Calculated properties

- Ba8Bi5Mg3O24 (Pm-3m, cubic): r2SCAN crystal density 7.31 g cm⁻³, energy relative to the most stable decomposition products 17 meV per atom, cohesive energy (E_coh) 4.71 eV per atom, density of states at the Fermi energy 0.33 per eV per atom
- Sc2Hf2Hg2InB8 (P3m1): r2SCAN crystal density 8.98 g cm⁻³, cohesive energy (E_coh) 5.57 eV per atom, density of states at the Fermi energy 0.199 per eV per atom
- MoSiO5 (P2/c, monoclinic): r2SCAN+U+rVV10 formation energy from the elements -2.34 eV per atom
- Mg3HfTa6O20 (Cmmm, orthorhombic): HSE06 magnetic moment 0.00 μB/atom